Calculated properties

[r2SCAN+rVV10] AlF₃ (01-12) [R-3c] with a Ta₅Si₃ (110) [I4/mcm] overlayer (remark: this method failed a lab check: work of separation): work of separation per unit area = 0.76 J/m2
[r2SCAN+rVV10] Li₃Sb (111) [Fm-3m] with a Bi₂Se₃ (0001) [R-3m] overlayer: work of separation per unit area = 0.51 J/m2, shortest interfacial contact distance = 2.59 angstrom, interface dipole (ID) = 1.42 eV
[DFT (r2SCAN)] Ge/Si(111) heterojunction with Bi on an interfacial Ge or Si site, 1.95×10¹⁴ per cm²: total energy with the impurity replacing Si in the interior of Si minus that with it at the main interface site = -0.01 eV, E(Si site, 6th atomic layer of Si) − E(main interface site) = 0.00 eV, relative energy (Si site in the 3rd Si atomic layer vs. main interface site) = 0.02 eV, energy at the substitutional site in the second Si atomic layer relative to the main interface site = 0.06 eV, energy with respect to the main interfacial site when replacing Si in the first atomic layer of silicon = 0.00 eV, energy at the substitutional site in the second Ge atomic layer relative to the main interface site = 0.12 eV
[r2SCAN with HSE06 band edges] Ca₅Ge₃–Ge (100) interface: φBn = 0.38 eV, φBp = 0.28 eV
[r2SCAN with HSE06 band edges] Rh₃Te₂–β-Ga₂O₃ (100) interface (remark: this method failed its lab check): φBn = 0.87 eV, φBp = 3.32 eV
[r2SCAN+rVV10] Sr (001) on top of SnO (001) (remark: this method failed its lab check): interface separation energy = 0.50 J/m2, min(W_sep, 2γ_metal) = 0.50 J/m2, wetting angle = 78 deg
[r2SCAN+rVV10 with HSE06 band edges] PtTe2 on MoS2 (remark: this method failed a lab check: barrier for holes): valence band offset ΔEv (positive if lower in the top layer) = -1.603 eV
[r2SCAN with HSE06 band edges] Y₅Si₃–Si (100) interface, with segregated Se (remark: this method failed its lab check): φBn = 0.15 eV, φBp = 0.97 eV
[r2SCAN+rVV10 with HSE06 band edges] Gd₂O₃ (110) [Ia-3] deposited on MgSc₂S₄ (110) [Fd-3m] (remark: 4f levels left out): valence band offset ΔEv (positive if lower in the substrate) = -0.59 eV, conduction band offset ΔEc (positive if lower in the substrate) = 2.19 eV
[r2SCAN+rVV10] Zn(0001) on NbB(111) (CrB structure): interface separation energy = 2.59 J/m2, min(W_sep, 2γ_metal) = 1.15 J/m2, wetting angle = 0 deg, interfacial distance = 1.89 angstrom
[DFT (r2SCAN)] HfO₂–largely disordered ScZn interface, with 4.5 interfacial O atoms per nm² (remark: a learned potential made the glass; this method failed its lab check): effective work function = 3.580 eV
[r2SCAN+rVV10 with HSE06 band edges] Lu₂O₃ (110) [Ia-3] deposited on La₂O₃ (0001) [P-3m1]: valence band offset ΔEv (positive if lower in the substrate) = 0.00 eV, conduction band offset ΔEc (positive if lower in the substrate) = 0.44 eV
[DFT (r2SCAN)] Hf₀.₇Al₀.₃O₁.₈₅/4H-SiC interface (remark: a learned potential made the glass): density of the dielectric = 7.587 g/cm^3, electronic contribution to the insulator's dielectric constant = 3.760
[r2SCAN with HSE06 band edges] TaSi₂–c-BN (001) interface (remark: this method failed its lab check): φBn = 2.67 eV, φBp = 3.12 eV
[DFT (r2SCAN)] Au₅Sn–SiGe (100) interface: interface energy = 0.27 J/m2
[DFT (r2SCAN)] HfO₂–crystalline TaVC₂ interface (remark: a learned potential made the glass; this method failed its lab check): effective work function = 4.306 eV